Calculations on a ferroelectric o-phase (Pca21) Hf₀.₅Zr₀.₅O₂ (001) layer between two grounded Pt (111) contacts (8 cation planes thick, ordered alloy, fcc Pt strained to fit the film, abrupt single-domain model, polarization counted from cubic fluorite) with r²SCAN+rVV10 (remark: the same calculation in HSE06 missed its lab check; the electrode is strained by up to 5.7%; an electrode reconstructed) yield a φBn at the interface where P points from the electrode into the film of 2.80 eV, an electron barrier Φe at the interface with positive bound polarization charge of 2.92 eV, an EF − EV at the interface that the polarisation points away from of 1.80 eV and an EF − EV at the interface that the polarisation points towards of 1.68 eV.
Calculations on a short-circuited WN(0001)/Hf₀.₅Zr₀.₅O₂(001)/WN(0001) capacitor with a polar Pca2_1 film and W-terminated electrodes (8 cation planes thick, ordered alloy, NiAs-type WN strained to fit the film, abrupt single-domain model, polarization counted from cubic fluorite) with spin-polarized r²SCAN+rVV10 on geometries relaxed without spin (remark: the same calculation in r2SCAN+rVV10 missed its lab check; the electrode is strained by up to 7.2%; includes any change in the interface's bonding) yield a change in electron Schottky barrier height on polarization reversal (P away from minus toward the electrode) of 0.07 eV.